Formula; System; Functional; Remark; Activation barrier (from the adsorbed state) [eV]; Transition-state energy (relative to the separated reactants) [eV]; Reverse barrier (from the adsorbed products) [eV]; Overall barrier (largest rise from any state to a later one, desorption included) [eV]
α-cristobalite SiO2(101) slab with 4.9 single Si–OH groups per square nanometer of surface; "reaction O-Zr(NEtMe)2(OH)* + H2O → O-Zr(NEtMe)(OH)2* + HNEtMe (co-reactant's ligand exchange; following O-H* + Zr(NEtMe)4 → O-Zr(NEtMe)3* + HNEtMe and then O-Zr(NEtMe)3* + H2O → O-Zr(NEtMe)2(OH)* + HNEtMe; the grafted Zr is bonded to one O and one OH of the surface), A_cell = 1.63 nm²"; RPBE//r2SCAN+rVV10; r2SCAN+rVV10 missed its lab check on barriers; 0.67; 0.24; 1.39; 0.67